Compound  Case  Theory  d_min(Sn–Se), q = +1 [Å]  Δr(Sn) from the lattice site, q = +1 [Å]  d_min(Sn–Se), q = -1 [Å]  Δr(Sn) from the lattice site, q = -1 [Å]
orthorhombic antimony triselenide  antimony-site tin, 4c site, 5-fold coordinated by selenium, average site–Se distance 2.84 Å  HSE  2.52  0.56  2.72  0.22